Computed values

Q: What does rev-vdW-DF2 give for NbCr₂SeS₅ in Cm?
A: The D(E) averaged from about 0.4 eV below to about 0.4 eV above EF is 0.540 states/eV per atom, the spin polarization near EF is 31.28 %, the highest spin moment of any atom is 2.341 Bohr magnetons and the ΔH_mix relative to NbCr₂Se₆ (C2/m) and NbCr₂S₆ (C2/m) is -6.811 meV atom⁻¹.

Task: estimate the PBEsol result for Co3Sn4 in R-3m.
Answer: D(E) averaged from about 0.4 eV below to about 0.4 eV above EF 0.899 states/eV per atom

Q: What does r2SCAN+SOC give for neutral Te_Bi (site 2 of 2) in Ba₈Bi₅Te in I4̄ (supercell size: 28 atoms) (remark: doubtful: the average over energy may be far from the value at the Fermi level itself, and can even change the other way)?
A: The D(E) averaged from about 0.4 eV below to about 0.4 eV above EF is 0.377 states/eV per atom.

Task: estimate the HSE06 result for Heusler CeCu₂In.
Answer: D(E) averaged from about 0.4 eV below to about 0.4 eV above EF 0.298 states/eV per atom